Calculated properties

According to DFT (r2SCAN), NaScSiO4 [Pnma] has a m_h* along b of 1.5 m_0, a c-axis hole effective mass of 5.5 m_0 and a hole effective mass along the a axis of 42 m_0.
At the DFT (r2SCAN) level, V6SiP [Pm-3] shows a cell volume per atom of 12.5 Å³ per atom.